Formula, Symmetry, Case, Method, Work function [eV]
Y4Ni6Al23, C2/m, "(001) surface, ending in Al over Al and Al", r²SCAN, 4.31
RuScP(0001) surface, P-62m, terminated by Sc3P over Ru3P2, r²SCAN, 3.88
silver hollandite (Mn4AgO8), -, "(3 1 0) face, terminated by O over 2 O", r²SCAN, 6.47
Ti6AuGa, Pm-3, "(111) surface, ending in half a plane of Au over 3 Ti", r²SCAN, 3.58